First-principles data

Q: What does AM05 give for LaTi2Zn in P4mm?
A: The formation energy is 0.02 eV per atom.

Q: What does EAM (force field) give for PtNi in R-3m, No. 166 ((10-10)-plane biaxial strain: +0.75%)?
A: The minimum optical phonon frequency ω$_{min}$ at the Γ point (imaginary modes negative) is 104.9 cm^-1.

Task: estimate the GGA-PBEsol result for Ag$_3$CuSi$_2$Se$_6$ in P1, No. 1 (at a pressure of 0.5 GPa) (remark: without LO-TO splitting).
Answer: ω$_{max}$(Γ) 444 cm^-1

Q: What does HISS give for IrGe in P2$_1$3, No. 198?
A: The density of states within about 0.2 eV of the Fermi energy is 0.102 states/eV per atom.

Task: estimate the DFT-LDA result for HfSTe in C2/m, No. 12.
Answer: density of states within about 0.2 eV of the Fermi energy 0.168 states/eV per atom

Q: What does PET-OMat-S (machine-learned potential) give for Ga$_2$AgCuZr$_8$ in P422, No. 89?
A: The bulk elastic modulus is 96 GPa.

Task: estimate the r2SCAN+SOC result for TaTi$_2$C$_2$ in C2/c, No. 15.
Answer: density of states within about 0.2 eV of the Fermi energy 0.430 states/eV per atom

Q: What does LDA+SOC give for CuSn2 in Fm-3m (remark: doubtful)?
A: The density of states within about 0.2 eV of the Fermi energy is 0.463 states/eV per atom and the ⟨v$_F$⟩ is 10.34 10⁵ m/s.